{"formula": "(100) ordered Ba0.5Sr0.5ZrO3 surface", "sg": "I-42m", "case": "8.7 Å thick", "xc": "TPSS", "ionization potential (IP) [eV]": 5.75}